First-principles data

Crystal; Functional; Remark; Adsorption energy at the base of the step, with respect to an isolated atom (negative means binding) [eV]
a single Al adatom at an A step (with a square microfacet) of Au(111); r2SCAN+rVV10; "this method missed its lab check on metal adatoms; the adatom is metastable, as it's lower once it enters or rearranges the surface"; -4.574
single Mg adatom at a close-packed step of Cu(100); RPBE; the same calculation in r2SCAN+rVV10 missed its lab check on metal adatoms; -1.760
one adsorbed nickel atom at a step with a triangular microfacet (B type) on the (0001) surface of magnesium; RPBE; "the same calculation in r2SCAN+rVV10 missed its lab check on metal adatoms; the adatom is metastable, as it's lower once it enters or rearranges the surface"; -3.529